r2SCAN meta-GGA predicts that Y2MgGa2 [P4/mbm] has a bulk modulus of 67 GPa.
r2SCAN meta-GGA predicts that monoclinic VTi₂Se₄ [C2/m] has a bulk modulus of 67 GPa.
r2SCAN meta-GGA gives orthorhombic Cu₂Si [Immm] a bulk modulus of 150 GPa.
r2SCAN meta-GGA gives monoclinic FeLa₃C₄ [C2/m] a bulk modulus of 90 GPa.